r2SCAN meta-GGA gives a Ga atom (bonded to 4 O; 3.88 Å from the defect) at an O vacancy holding one H (charge +1; as H on metal; the missing O was bonded to 2 In and 1 Ga; nearest metals Ga at 1.7 Å, In at 2.0 Å, In at 2.4 Å, Ga at 3.3 Å and Zn at 3.8 Å) in low-density a-InGaZnO4 model with ρ = 4.75 g·cm⁻³ (remark: not checked against measurements; a learned potential made the glass; without the cell's charged background, about 0.2 eV higher per unit of positive charge; with the core hole its sign may differ) an initial-state contribution to the Ga 1s binding energy shift from the average over Ga atoms in the defect-free film of 0.15 eV and an initial-state chemical shift of the Ga 1s XPS binding energy from the same atom's defect-free value of 0.12 eV.